Simulation summary

cuprite Cu2O, vanadium on the Cu site / r²SCAN (remark: this charge state isn't settled) / distance from the V atom to its nearest neighbour, O (charge 0) 1.96 Å / displacement of the V atom from the lattice site (charge 0) 0.01 Å